Computed values

[r2SCAN] tetragonal HgAg2SiSe4 [#121], under +6.75% shear between [110] and [001]: mean NN distance = 2.425 angstrom, shortest bond length from Se to its first coordination sphere = 2.284 angstrom, longest Se bond length in the first coordination shell = 2.742 angstrom
[HSE06] tetragonal ordered Cd0.5Mg0.5S0.5Se0.5 [#115]: calculated bandgap = 2.69 eV